Calculations on a (010)-oriented surface of TlI-type tin monosulfide with r2SCAN+rVV10 yield a surface energy σ of 0.3 J m⁻². Calculations on the (10-10) surface of Hf5NiSb3 [P63/mcm] (no spin) with r2SCAN yield a surface energy σ of 1.1 J m⁻².